Si dangling bond (backed by two O and one Ge) with added Cl near the interface of SiO2 on Ge(001), 1.1 Å into the a-SiO2 from interface 2 by DFT-r2SCAN (remark: one site in one model; the site was built around H, so may be tight; a lower structure may be missing; not checked against measurements) -> binding energy referenced to a single Cl atom in vacuum (p-type limit with EF at the Ge VBM, positive for exothermic binding) 3.44 eV, E_bind (isolated Cl atom reference, EF = EV + Eg/2 of Ge, > 0 if bound) 3.57 eV, binding energy Eb with respect to a free Cl atom (EF at the Ge CBM, Eb > 0 if bound) 3.70 eV
V_O with added Cl near the a-HfO2/a-In2O3 interface, 0.6 Å into the a-In2O3 from interface 1 by HISS (remark: one site in one model; not checked against measurements) -> energy released on binding a free Cl atom, with the defect in charge state +1 both before and after 3.47 eV, binding energy of Cl relative to a free Cl atom (positive if bound), Fermi level at the CBM of amorphous In2O3 2.95 eV
V_O with added Cl near the a-HfO2/a-InGa3Zn2O8 interface, 0.7 Å into the a-InGa3Zn2O8 from interface 1 by HISS (remark: one site in one model; not checked against measurements) -> binding energy of Cl relative to a free Cl atom (positive if bound), Fermi level at the CBM of amorphous InGa3Zn2O8 3.02 eV
trivalent silicon center (three Si-Si back bonds) plus added chlorine near the (001) Si/HfO2 boundary, 0.7 Å deep in Si, interface 2, bottom Si(001)/HfO2 interface by DFT-r2SCAN (remark: one site in one model; the site was built around H, so may be tight; a lower structure may be missing; the passivant also bonds to other atoms; not checked against measurements) -> energy released on binding a free Cl atom, with the defect in charge state 0 both before and after 4.24 eV, binding energy referenced to a single Cl atom in vacuum (p-type limit with EF at the Si VBM, positive for exothermic binding) 4.09 eV, E_bind (isolated Cl atom reference, EF = EV + Eg/2 of Si, > 0 if bound) 3.71 eV, binding energy Eb with respect to a free Cl atom (EF at the Si CBM, Eb > 0 if bound) 3.34 eV
V_O with added Cl near the a-HfO2/a-InGaZn4O7 interface, 0.6 Å into the a-InGaZn4O7 from interface 1 by HISS (remark: one site in one model; a nearby site is lower; a lower state of another sort isn't counted; includes a wider rearrangement of the stack; a lower structure may be missing; not checked against measurements) -> binding energy Eb referenced to an isolated Cl atom, positive for a bound state, for the Fermi level at the valence band maximum of amorphous InGaZn4O7 -0.08 eV, binding energy with respect to atomic Cl (positive = exothermic binding) at EF = EV + Eg/2 of amorphous InGaZn4O7 1.62 eV, binding energy of Cl relative to a free Cl atom (positive if bound), Fermi level at the CBM of amorphous InGaZn4O7 3.32 eV
Si dangling bond (backed by two N and one O) with added Cl near the interface of SiO2 on Si3N4, 0.7 Å into the a-Si3N4 from interface 2 by DFT-HSE06 (remark: one site in one model; its depth differs with its charge; the site was built around H, so may be tight; a lower structure may be missing; not checked against measurements) -> binding energy Eb referenced to an isolated Cl atom, positive for a bound state, for the Fermi level at the valence band maximum of amorphous Si3N4 2.03 eV
trivalent silicon center (three Si-Si back bonds) plus added chlorine near the (001) Si/Al2O3 boundary, 0.9 Å inside the Si from interface 1, where its top (001) surface meets Al2O3 by DFT-r2SCAN (remark: one site in one model; the site was built around H, so may be tight; a lower structure may be missing; not checked against measurements) -> energy released on binding a free Cl atom, with the defect in charge state -1 both before and after 1.98 eV
Si dangling bond (backed by three O) with added Cl near the interface of SiO2 on Si0.75Ge0.25(110) strained to Si, 4.3 Å into the a-SiO2 from interface 2 by HISS (remark: one site in one model; the site was built around H, so may be tight; a lower structure may be missing; not checked against measurements) -> energy released on binding a free Cl atom, with the defect in charge state 0 both before and after 4.77 eV, Cl binding energy Eb (free-atom reference, EF at the Si0.75Ge0.25 VBM, positive = bound) 3.98 eV, binding energy relative to an isolated Cl atom with the Fermi level at midgap of Si0.75Ge0.25 (positive = bound) 4.56 eV, binding energy relative to an isolated Cl atom with the Fermi level at the conduction band minimum of Si0.75Ge0.25 (positive = bound) 4.77 eV
Si dangling bond (backed by two Ge and one Si) with added Cl near the interface of HfO2/SiO2 on Si0.75Ge0.25(001) strained to Si, 0.6 Å deep in Si0.75Ge0.25 from interface 4, the bottom (001) face of Si0.75Ge0.25 in contact with SiO2 by HISS (remark: one site in one model; the site was built around H, so may be tight; a lower structure may be missing; not checked against measurements) -> energy released on binding a free Cl atom, with the defect in charge state 0 both before and after 3.09 eV, Cl binding energy Eb (free-atom reference, EF at the Si0.75Ge0.25 VBM, positive = bound) 3.09 eV, binding energy relative to an isolated Cl atom with the Fermi level at midgap of Si0.75Ge0.25 (positive = bound) 3.09 eV, binding energy relative to an isolated Cl atom with the Fermi level at the conduction band minimum of Si0.75Ge0.25 (positive = bound) 2.72 eV
V_O with added Cl near the a-SiO2/a-InGaZnO4 interface, 2.2 Å into the a-InGaZnO4 from interface 1 by DFT-r2SCAN (remark: one site in one model; a lower structure may be missing; not checked against measurements) -> binding energy Eb referenced to an isolated Cl atom, positive for a bound state, for the Fermi level at the valence band maximum of amorphous InGaZnO4 2.42 eV, binding energy with respect to atomic Cl (positive = exothermic binding) at EF = EV + Eg/2 of amorphous InGaZnO4 3.17 eV, binding energy of Cl relative to a free Cl atom (positive if bound), Fermi level at the CBM of amorphous InGaZnO4 3.93 eV